compound  case  theory  remark  stretching force constant between Ir and Ge (the nearest Ge) [eV/Å²]  stretching force constant between Ir and Ge (the 2nd to 4th nearest Ge) [eV/Å²]
Ge  Ir substitutional, neutral, 1 unpaired electron  DFT (PBEsol)  from a small supercell, whose images affect the defect strongly; the host's gap nearly or wholly closes in this functional; sensitive to a small gap between the defect's levels  11.0  10.1